Calculated properties

When interstitial F paired with a B substitutional on Ga (F_i–B_Ga) in GaN (charge 0, spin 1/2, about Cs symmetry, nucleus: Ga with 4 N at 1.94 to 1.96 Å, 2.97 Å from the atom with the most spin, mean of 2 alike) is calculated with HSE06, the e²qQ/h for ⁶⁹Ga is 6.54 MHz, the EFG asymmetry parameter η is 0.13, the N↑ − N↓ in the atom's Voronoi cell is 0.001 electrons, the Np↑ − Np↓ in the atom's PAW sphere is -0.001 electrons and the d-projected spin magnetization within the atom's PAW sphere is 0.001 electrons. We ran r2SCAN on HSE06 geometries on Li on Ga's site in beta-Ga2O3 (C2/m) (charge +1, spin 3/2, on the Ga site with 4 O at a mean 1.84 Å, about Cs symmetry, nucleus: Ga with 4 O at 1.83 to 1.86 Å, 5.33 Å from the atom with the most spin) (remark: the ground state is unsure) and found that its e²qQ/h for ⁶⁹Ga is -16.5 MHz and its N↑ − N↓ in the atom's Voronoi cell is -0.004 electrons.